We ran BSE on r²SCAN on orthorhombic HgZn₂S₃ (Fdd2, orthorhombic) (element: S, site: S2) and found that its BSE core-exciton binding energy of the first S K-edge peak is -0.5 eV and its S K-edge XLD is 0.03 Mb.

When orthorhombic CuAlSnS₄ (Imma, orthorhombic) (element: S, site: S2) is calculated with BSE on r²SCAN, the BSE core-exciton binding energy of the first S K-edge peak is -0.1 eV and the S K-edge XLD is 0.29 Mb.